Calculated properties

Q: What does PBEsol give for the (100) surface of FeCo2Pd2 [C2/m] (10.9 Å film)?
A: The work function is 4.9 eV.

Q: What does PBE give for the (100) tetragonal VS2 surface [P42/mnm, No. 136] (11.3 Å film)?
A: The work function is 5.7 eV.

Task: estimate the PBEsol result for the (100) tetragonal NbSiAs surface [P4/nmm, No. 129] (7.0 Å film).
Answer: work function 4.5 eV

Q: What does PBE give for a (001) surface slab of CoSi (about 9 Å thick, with Pd for the outermost Co)?
A: The work function is 4.6 eV.